Within PBEsol, a neutral H interstitial in Ba2F2BrCl (P4mm) (24-atom cell) is found to have a net spin moment of the cell of 1 μB and a largest spin moment on one atom of 0.301 μB.
Within r2SCAN, a neutral Sn vacancy in alpha-PbO2-type SnO2 (Pbcn, orthorhombic) (48-atom simulation cell) is found to have a net spin moment of the cell of 4 μB and a largest spin moment on one atom of 0.784 μB.
A neutral Ge vacancy in orthorhombic GeSe (Pnma, orthorhombic) (biaxially strained by +2% in the (100) plane, cell of 32 atoms) was studied in LDA (remark: doubtful), where its net spin moment of the cell equals 0.001 μB.
Within PBE, a neutral S vacancy in WSTe (P-6m2) (24-atom cell) (remark: doubtful) is found to have a net spin moment of the cell of 0.214 μB and a largest spin moment on one atom of 0.078 μB.
Within HSE06, a Ge-on-Ga substitution in a sheet of InGaS2 (11.1% Ge doping) (remark: doubtful) is found to have a net spin moment of the cell of 1 μB.
Within optB86b-vdW, a neutral Ti self-interstitial in zincblende TiC (54-atom simulation cell) (remark: doubtful: the moment doesn't fit the electron count, so bands are partly filled on this k-mesh) is found to have a net spin moment of the cell of 2.224 μB and a largest spin moment on one atom of 0.434 μB.
Cd substituting for Al in LuAlO3 (R3c) (25% Cd) was studied in r2SCAN, where its net spin moment of the cell equals 0.999 μB and its largest spin moment on one atom equals 0.110 μB.
A C-on-N substitution (next to 4 Ga) in tetragonal InGa4N5 (I-4, tetragonal) (1/15 substitution) was studied in PBEsol (remark: doubtful), where its net spin moment of the cell equals 0.154 μB and its largest spin moment on one atom equals 0.027 μB.
A neutral P vacancy (site 3 of 3) in orthorhombic NaGe3P3 (Pmc21, orthorhombic) (28-atom simulation cell) was studied in HSE06@PBE, where its net spin moment of the cell equals 1 μB.
Within PBE, a Sb-on-Ni substitution in rhombohedral NiO (R-3m, rhombohedral) (1/14 substitution) (remark: doubtful: the moment doesn't fit the electron count, so bands are partly filled on this k-mesh) is found to have a net spin moment of the cell of 1.647 μB and a largest spin moment on one atom of 1.348 μB.
Within r2SCAN, a Sb-on-Te substitution in trigonal Mo2Se3Te (P3m1, trigonal) (1/4 substitution) (remark: doubtful: the moment doesn't fit the electron count, so bands are partly filled on this k-mesh) is found to have a net spin moment of the cell of 0.625 μB and a largest spin moment on one atom of 0.094 μB.
Within PBE, a neutral Si vacancy in willemite-II Si3N4 (28-atom simulation cell) is found to have a net spin moment of the cell of 4 μB and a largest spin moment on one atom of 0.233 μB.
Within r2SCAN+rVV10, Ga substituting for Si in Mg2GeSiN4 (P21) (1 in 4) is found to have a net spin moment of the cell of 0.995 μB and a largest spin moment on one atom of 0.175 μB.
Within r2SCAN+D3(BJ)-ATM, a neutral Al vacancy in wurtzite AlN (P63mc) (36-atom cell) is found to have a net spin moment of the cell of 3 μB and a largest spin moment on one atom of 0.477 μB.
Within PBEsol+U, a F-on-O substitution (site 1 of 4) in trigonal Mg4TiSiO8 (P3m1, trigonal) (12.5% F doping) is found to have a net spin moment of the cell of 1 μB and a largest spin moment on one atom of 0.938 μB.
A N-on-O substitution (next to 2 Cr and 1 Mn) in monoclinic CrMnO4 (P21/m, monoclinic) (12.5% N doping) was studied in LDA, where its net spin moment of the cell equals 9 μB and its largest spin moment on one atom equals 2.660 μB.